DFT results

| Crystal | Space group | Functional | Remark | Energy of mixing ΔE_mix (reference states: MgSiN₂ and MgSnN₂, both in space group P3m1) [meV atom⁻¹] |
|---|---|---|---|---|
| Mg2SnSiN4 | Pm | GGA-PBE | - | -4.297 |
| Mg₄SnSi₃N₈ | P3m1, #156 | GGA-PBE | doubtful: it includes the strain energy of another functional's geometry | -3.836 |